At the r2SCAN+rVV10 level, an MFM capacitor at 0 V (ferroelectric: tetragonal P4mm PbZr0.5Ti0.5O3 (001), both electrodes: Pd (001)) (16 cation planes thick, ending in (Zr,Ti)O2 below and PbO above, ordered alloy, fcc Pd strained to fit the film, single domain, polarized away from the top interface, planes counted from the interface that the polarization points away from) (remark: not checked against measurements; an interface reacted) shows an out-of-plane polar cation-anion offset in cation plane 13 of 0.42 Å, an out-of-plane polar cation-anion offset in cation plane 14 of 0.32 Å, an out-of-plane polar cation-anion offset in cation plane 15 of 0.37 Å and an out-of-plane polar cation-anion offset in cation plane 16 of 0.36 Å.